DFT results

| Formula | Theory | Remark | Log10 of the reaction probability per collision (100 °C, triplet path, high-pressure limit) | Log10 of the reaction probability per collision (200 °C, triplet path, high-pressure limit) | Log10 of the reaction probability per collision (300 °C, triplet path, high-pressure limit) | Log10 of the reaction probability per collision (400 °C, triplet path, high-pressure limit) |
|---|---|---|---|---|---|---|
| the gas-phase protolysis NiCp2 + N2H4 → Ni(NH2NH)Cp + CpH | transition-state theory with Eckart tunneling on ωB97M-V//ωB97X-D3(BJ) | this method missed its lab check on rates; needs a change of spin, so may be far slower | -23.0 | -19.0 | -16.4 | -14.6 |